crystal  space group  case  functional  remark  result
rocksalt InTe  -  -2% uniaxial strain along [111]  N12  without LO-TO splitting  highest Γ-point phonon frequency 76 cm⁻¹
Cu2CrO2  P-3m1  -  DFT (r2SCAN)  not the ground state  lowest ω_opt(Γ) (< 0 if imaginary) 69.98 cm⁻¹
Co1 Pd2 Pt2  I4mm, No. 107  -  DFT (r2SCAN)  without LO-TO splitting  highest Γ-point phonon frequency 243 cm⁻¹
Al1 Ga1 N5 Sc3  P1, No. 1  -  DFT-LDA  doubtful  hole eff. mass (directional harmonic avg.) 3.325 m_0
Ag1 Al4 Cu1  R3̄m, No. 166  -  DFT (PBEsol)  -  N(E) within ~0.2 eV of E_F 0.286 states/eV per atom; modulus of rigidity (Hill average) 44.79 GPa; VRH Young's modulus 116.7 GPa; single-crystal elastic constant C11 157.9 GPa; single-crystal elastic constant C12 70.82 GPa; single-crystal elastic constant C13 65.05 GPa
La6 O12 W1  R3̄, No. 148  -  DFT (r2SCAN)  -  volume 16 Å³/atom
Mo1 P2  Cmc2₁, No. 36  +2% biaxial strain in the (100) plane  hybrid DFT (HSE06)  -  N(E) within ~0.2 eV of E_F 0.104 states/eV per atom; E_strain 15.26 meV per atom; mean biaxial stress (tension positive) 8.341 GPa
hcp Zn  P6₃/mmc, No. 194  started as hcp  DFT (r2SCAN)  -  in-plane ρ_0 × λ (⊥ c) 10.66 10⁻¹⁶ Ω m²; ρλ figure of merit for c-axis transport 7.772 10⁻¹⁶ Ω m²
MgCu2SnSe4  I-4  +1.5% shear strain between [110] and [001]  SevenNet-0 (machine-learned potential)  -  lowest ω_opt(Γ) (< 0 if imaginary) 47.19 cm⁻¹
Al4 Ta1 Zr1  F4̄3m, No. 216  -  DFT (PBEsol)  -  lowest ω_opt(Γ) (< 0 if imaginary) 120.4 cm⁻¹; λ 0.314; electron mean free path at 300 K 8.110 nm
Ag1 Cu1 Mg1 Se4 Si1  I4̄, No. 82  -  DFT (PBEsol)  without LO-TO splitting  highest Γ-point phonon frequency 397 cm⁻¹
F6 Pb1 Zn1  R3̄, No. 148  -  mBJ  -  calculated direct band gap 3.545 eV
Al3 As6 Ga2 Sb1  P3m1, No. 156  -  DFT (r2SCAN)  -  volume 25 Å³/atom
TaAu  P4/nmm  2 + 2 superlattice  DFT (PBEsol)  -  calculated energy band gap 0.0 eV
B2 Ga1 N2 P1  I4̄m2, No. 119  -1.5% biaxial strain in the (110) plane, other dimensions held  SCAN  -  E_strain 7.944 meV per atom; mean biaxial stress (tension positive) -8.670 GPa
Ge4 N4 Pt1 Zn1  P4₂/mcm, No. 132  -  DFT (r2SCAN)  -  calculated direct band gap 1.819 eV